Computed values

NbMo4 (Fmmm, orthorhombic) / LDA / density of electronic states g(E) within roughly 0.2 eV on either side of the Fermi level: 0.565 states/eV per atom
Y3RhPd2Sn3 (P-62m, hexagonal) / HSE06 / density of electronic states g(E) within roughly 0.2 eV on either side of the Fermi level: 0.347 states/eV per atom
Pd2Sn3 (P63/mmc), (0001) surface, 6.5 Å film / WC / density of electronic states g(E) within roughly 0.2 eV on either side of the Fermi level: 0.513 states/eV per atom
AgIn4 (I4/m, tetragonal), (100) face, 3.4 Å film / r2SCAN (remark: doubtful) / density of electronic states g(E) within roughly 0.2 eV on either side of the Fermi level: 0.648 states/eV per atom
Sc4ZrN5 (Immm, orthorhombic), (010) face, 6.7 Å film / HSE06 / density of electronic states g(E) within roughly 0.2 eV on either side of the Fermi level: 0.147 states/eV per atom
CsMoTeO6 (P312, trigonal), (11-20) face, 5.4 Å film / r2SCAN (remark: doubtful) / density of electronic states g(E) within roughly 0.2 eV on either side of the Fermi level: 0.038 states/eV per atom
BaCu2Sb2 (P4/nmm), (100) surface, 9.3 Å film / MS-B86bl / density of electronic states g(E) within roughly 0.2 eV on either side of the Fermi level: 0.423 states/eV per atom
Rh5Si3 (Pbam, orthorhombic), (010) face, 10.1 Å film / LDA / density of electronic states g(E) within roughly 0.2 eV on either side of the Fermi level: 0.591 states/eV per atom